## O-precovered Ru(0001) (0.25 ML, hcp sites, 2×2), Cl atom (bonded to W; one of 2 alike) of intact adsorbed WCl5, θ = 0.99 nm⁻²
r²SCAN ΔSCF on r²SCAN+rVV10 geometries results
remark: not checked against measurements
BE(Cl 2p3/2) + Φ(adsorbate-free surface) − BE(Cl 2p3/2, Cl bonded to H in HCl gas): -4.83 eV
Cl 2p3/2 BE shift, initial-state part (adsorbate-free surface WF added, reference: Cl bonded to H in gas-phase HCl): -0.79 eV
Cl 2p3/2 BE shift due to final-state effects, referenced to Cl bound to H in HCl vapor (WF of the adsorbate-free surface added to the BE): -4.04 eV

## (2×2)-O_fcc/Ir(111) at θ_O = 0.25, Cl atom (bonded to S; one of 2 alike) of intact adsorbed SOCl2, θ = 0.98 nm⁻²
PBEsol ΔSCF on r²SCAN+rVV10 geometries results
remark: not checked against measurements; at best metastable, as a reacted form is lower
BE(Cl 2p3/2) + Φ(adsorbate-free surface) − BE(Cl 2p3/2, Cl bonded to S in SOCl2 gas): -2.73 eV

## adsorbate-free β-Ga2O3(010), Cl atom (bonded to O of the surface) of reacted Cl2 (split into Cl (on O) and Cl (on Ga)), θ = 0.73 nm⁻²
PBEsol ΔSCF on r²SCAN+rVV10 geometries results
remark: not checked against measurements; the surface is metastable, as it has a lower form; other products may be lower; less sure, as electrons probably drifted into a level that the hole pulls down
Cl 2p3/2 core-level shift (CLS) from Cl bonded to Cl in the free Cl2 molecule: -0.79 eV

## bare Pt(111), Cl atom (bonded to 3 Pt of the surface; one of 2 alike) of the adsorbed product of the step SiH2Cl* → SiH2* + Cl* (earlier: SiH2Cl2 dissociates at its bond to Cl), coverage 0.94 per nm²
RPBE ΔSCF on r²SCAN+rVV10 geometries results
remark: not checked against measurements; the program warned about the relaxation's electronic state; the product may have lower forms
BE(Cl 2p3/2) + Φ(adsorbate-free surface) − BE(Cl 2p3/2, Cl bonded to Si in SiH2Cl2 gas): -2.51 eV

## bare (-111) surface of monoclinic HfO2, Cl atom (in Cl5W; bonded to W, and to Hf of the surface; one of 2 alike) of reacted WCl6 (split into Cl5W (on Hf and O) and Cl (on Hf)), θ = 0.76 nm⁻²
HSE06 ΔSCF on r²SCAN+rVV10 geometries results
remark: not checked against measurements; other products may be lower
Cl 2p3/2 core-level shift (CLS) from the line of Cl bound to W in gas-phase WCl6: -1.59 eV

## amorphous SiO2 with 4.1 OH groups/nm², Cl atom (in Cl4W; bonded to W; one of 4 alike) of the adsorbed product of the step O-H* + O-WCl5* → (O)2WCl4* + HCl (earlier: WCl6 binds at O-H and loses Cl as HCl), θ = 0.69 nm⁻²
PBEsol ΔSCF on r²SCAN+rVV10 geometries results
remark: not checked against measurements; one small patch, and a learned potential made the glass; the surface is metastable, as it has a lower form; the product may have lower forms; less sure, as electrons probably drifted into a level that the hole pulls down
Cl 2p3/2 core-level shift (CLS) from the line of Cl bound to W in gas-phase WCl6: -1.04 eV

## bare cubic TaN(100), distorted, Cl atom (bonded to Ta of the surface) of reacted SiH3Cl (split into SiH2 (on N and Ta), H (on Ta) and Cl (on Ta)), coverage 0.65 per nm²
r²SCAN ΔSCF on r²SCAN+rVV10 geometries results
remark: not checked against measurements; the thin slab distorts; the surface is metastable, as it has a lower form; the slab is probably too thin, so it may be 0.4 eV off; other products may be lower
BE(Cl 2p3/2) + Φ(adsorbate-free surface) − BE(Cl 2p3/2, Cl bonded to Si in SiH3Cl gas): -4.57 eV
Cl 2p3/2 BE shift, initial-state part (adsorbate-free surface WF added, reference: Cl bonded to Si in gas-phase SiH3Cl): -1.72 eV
Cl 2p3/2 BE shift due to final-state effects, referenced to Cl bound to Si in SiH3Cl vapor (WF of the adsorbate-free surface added to the BE): -2.85 eV

## bare (100) face of TiN, Cl atom (in Cl3Si; bonded to Si) of the adsorbed product of the step SiCl3* → SiCl2* + Cl* (earlier: Si2Cl6 dissociates at its bond to SiCl3; SiCl3 = trichlorosilyl), θ = 0.86 nm⁻²
PBEsol ΔSCF on r²SCAN+rVV10 geometries results
remark: not checked against measurements; the program warned about the relaxation's electronic state; the product may have lower forms; a charge-transfer final state, so the main line may lie higher
BE(Cl 2p3/2) + Φ(adsorbate-free surface) − BE(Cl 2p3/2, Cl bonded to Si in Si2Cl6 gas): -3.88 eV

## amorphous InGaZnO4 with 6.9 OH per nm², Cl atom (bonded to Ta, and to In of the surface) of intact adsorbed TaCl5, coverage 0.86 per nm²
HSE06 ΔSCF on r²SCAN+rVV10 geometries results
remark: not checked against measurements; one small patch, and a learned potential made the glass; the surface is metastable, as it has a lower form; at best metastable, as a reacted form is lower; a bond of the surface opens
Cl 2p3/2 core-level shift vs. the mean of the 5 Cl atoms bonded to Ta in gas-phase TaCl5: -2.25 eV

## gaseous thionyl chloride (SOCl2), Cl atom (bonded to S; one of 2 alike), isolated molecule
CCSD(T) with a fixed core hole on r²SCAN+rVV10 geometries results
Cl 2p3/2 core-level shift (CLS) from the line of Cl bound to H in gas-phase HCl: -0.96 eV

## bare GaN(10-10), Cl atom (bonded to 2 Ga of the surface) of reacted Si2Cl6 (split into Cl4Si2 (on Ga and N) and 2 × Cl (on Ga)), coverage 1.01 per nm²
PBEsol ΔSCF on r²SCAN+rVV10 geometries results
remark: not checked against measurements; other products may be lower
Cl 2p3/2 core-level shift (CLS) from the line of Cl bound to Si in gas-phase Si2Cl6: -2.39 eV

## hydroxylated monoclinic ZrO2(-111) surface (4.5 bridging OH/nm²), Cl atom (bonded to Si) of intact adsorbed SiH2Cl2, θ = 0.75 nm⁻²
PBEsol ΔSCF on r²SCAN+rVV10 geometries results
remark: not checked against measurements; at best metastable, as a reacted form is lower; a bond of the surface opens
Cl 2p3/2 core-level shift (CLS) from the line of Cl bound to Si in gas-phase SiH2Cl2: -3.48 eV

## bare NiSi(010), in the setting Pnma, whose b is the shortest axis, Cl atom (bonded to Si of the surface) of reacted WCl5 (split into Cl4W (on Ni and Si) and Cl (on Si)), coverage 0.89 per nm²
RPBE ΔSCF on r²SCAN+rVV10 geometries results
remark: not checked against measurements; the thin slab distorts; the surface is metastable, as it has a lower form; other products may be lower
BE(Cl 2p3/2) + Φ(adsorbate-free surface) − BE(Cl 2p3/2, Cl bonded to H in HCl gas): -4.30 eV

## bare Al(111), Cl atom (bonded to Ta; Cl-Ta 2.37 Å) of intact adsorbed TaCl5, coverage 0.91 per nm²
r²SCAN ΔSCF on r²SCAN+rVV10 geometries results
remark: not checked against measurements; a charge-transfer final state, so the main line may lie higher
ΔEB(Cl 2p3/2) + Φ(adsorbate-free surface), relative to the average over 5 Cl bonded to Ta in gaseous TaCl5: -4.53 eV
final-state (screening) part of the Cl 2p3/2 shift (relative to Cl bonded to Ta in gaseous TaCl5, a mean over 5 such atoms, after adding the adsorbate-free surface's work function): -2.12 eV

## gaseous chlorosilane (SiH3Cl), Cl atom (bonded to Si), isolated molecule
CCSD(T) with a fixed core hole on r²SCAN+rVV10 geometries results
Cl 2p3/2 core-level shift (CLS) from the line of Cl bound to H in gas-phase HCl: -1.11 eV

## bare α-Al2O3(0001), Cl atom (in Cl2Si; bonded to Si, and to Al of the surface; Cl-Si 2.35 Å, Cl-surface Al 2.28 Å) of the adsorbed product of the step SiCl3* → SiCl2* + Cl* (earlier: Si2Cl6 dissociates at its bond to SiCl3; SiCl3 = trichlorosilyl), coverage 0.73 per nm²
HSE06 ΔSCF on r²SCAN+rVV10 geometries results
remark: not checked against measurements; the product may have lower forms
Cl 2p3/2 core-level shift (CLS) from the line of Cl bound to Si in gas-phase Si2Cl6: -1.27 eV